Simulation summary

According to GGA-PBEsol, Sb_As⁰ in trigonal AlAsB2Sb2 (space group P3m1, No. 156) (24-atom cell) has a largest shift of a host atom of 0.148 Å.
At the PET-OMAD-S (machine-learned potential) level, hexagonal C2GaV (space group P63mc, No. 186) shows a volume of 12 Å³ per atom.
At the GGA-PBEsol level, a two-dimensional crystal of GeTe shows an ionization potential of 4.1 eV.
At the MACE-MPA-0 (machine-learned potential) level, a (1 0 0)-oriented surface of tetragonal O2Os (space group P42/mnm, No. 136) (6.7 Å film) shows a surface energy of 1.7 J/m².
According to r²SCAN, the (0001) surface of trigonal Te (space group P3121) (8.0 Å film) has a work function of 4.7 eV. In experiments on Te (P3121), the work function is 4.8 eV (photoelectric).
According to r²SCAN, monoclinic GeSi5 (space group C2/m, No. 12) has an elastic Debye temperature of 579.5 K.
According to PBE0@PBE, a (1 0 0)-oriented surface of orthorhombic CN4Si2 (space group Aea2, No. 41) (5.5 Å film) has a calculated smallest direct gap of 5.798 eV.
At the PW91 level, hexagonal CoGeTi (space group P-62m, No. 189) shows a net magnetic moment of 0.1 μB per atom.
According to GGA-PBE, a (1 1 0)-oriented surface of cubic GeIrRhZn (space group F-43m, No. 216) (6.5 Å film) has a surface energy of 1.2 J/m².
According to PET-OMat-S (machine-learned potential), a (1 0 0)-oriented surface of tetragonal ordered Zr0.5Ti0.5O2 (space group I-4m2, No. 119) (7.8 Å film) has a surface energy of 0.6 J/m².
According to LDA, V_Sc⁰ (site 2 of 3) in monoclinic ordered Sc0.75Al0.25N (space group C2/m, No. 12) (48-atom cell, from the pure elements) (remark: doubtful: it includes the strain energy of another functional's geometry) has a formation energy of 9.9 eV.
According to SCAN, C_As (site 5 of 6) in trigonal As3Ga2In (space group P3m1, No. 156) (1 in 18) (remark: doubtful: it includes the strain energy of another functional's geometry) has a substitution energy of 2.4 eV.
At the Stillinger-Weber (force field) level, tetragonal Cd4S4TeZn (space group I-4m2, No. 119) shows a bulk modulus of 63 GPa.
At the GGA-PBE level, a (1 0 0)-oriented surface of orthorhombic AlB2N3 (space group Imm2, No. 44) (8.2 Å film) shows a surface energy of 1.6 J/m².
According to GGA-PBE, a neutral H interstitial in spinel CdAl2O4 (space group Fd-3m) (28-atom cell, from the pure elements) has a formation energy of 2.6 eV.
According to GGA-PBE, a (0 1 0)-oriented surface of monoclinic AgCuS2 (space group P21/c, No. 14) (9.3 Å film) has a mean distance to the nearest neighbour of 2.291 Å, a distance between the film's outermost nuclei of 7.930 Å and a shortest distance between two atoms of 2.190 Å.
At the PBE+D3(BJ) level, V_H⁰ (next to 2 Cs and 4 Rb) in cubic ordered Cs0.25Rb0.75H (space group Pm-3m, No. 221) (32-atom cell) shows a calculated widest gap near the Fermi level of 2.117 eV and a calculated gap between filled and empty levels of 0.000 eV.
At the GGA-PBEsol level, tetragonal Al5Cd2 (space group I4/mmm, No. 139) shows a lattice constant a of 2.927 Å and a lattice constant c of 29.31 Å.
According to GGA-PBE, a (1 1 0)-oriented surface of tetragonal O4TaTi (space group I41md, No. 109) (4.8 Å film) has a density of states within about 0.2 eV of the Fermi level of 0.455 states/eV per atom, a spin polarisation near the Fermi level of 88.94 % and a largest spin moment on one atom of 0.530 μB.
At the PBE+D3(BJ) level, V_Al⁰ (site 2 of 3) in cubic ordered AuAl1.25Ga0.75 (space group P-43m, No. 215) (24-atom cell) shows a density of states within about 0.4 eV of the Fermi level of 0.344 states/eV per atom.
According to LDA, V_Ga⁰ in rhombohedral ordered In0.5Ga0.5Te (space group R-3m, No. 166) (28-atom cell) has a mean outward shift of the defect site's first shell of neighbours of -0.029 Å and a largest shift of a host atom of 0.104 Å.
At the SCAN level, SnGe4STe4 (space group R3m) (remark: doubtful: it includes the strain energy of another functional's geometry) shows a formation energy of -0.1 eV per atom.
At the GGA-PBEsol level, tetragonal GeRuTi (space group P4/nmm, No. 129) shows a lattice constant a of 3.944 Å, a lattice constant c of 6.066 Å, a density of 7.800 g/cm³, a mean distance to the nearest neighbour of 2.579 Å and a shortest distance between two atoms of 2.550 Å.
According to GGA-PBEsol, trigonal NiSn2Zn (space group P-3m1, No. 164) has a density of states within about 0.2 eV of the Fermi level of 0.384 states/eV per atom.